Q: What does a test of r²SCAN+U's magnetic order (no splitting calculated) give for cubic vanadium dioxide (VO$_{2}$) (F$\bar{4}$3m) (remark: not an altermagnet)?
A: The HSE06-calculated average altermagnetic (AM) splitting of opposite-spin bands is 0.000 eV.

Task: estimate the a test of r²SCAN+U's magnetic order (no splitting calculated) result for monoclinic titanium vanadium oxide (Ti$_{2}$VO$_{6}$) (Cc) (remark: not an altermagnet).
Answer: HSE06-calculated average altermagnetic (AM) splitting of opposite-spin bands 0.000 eV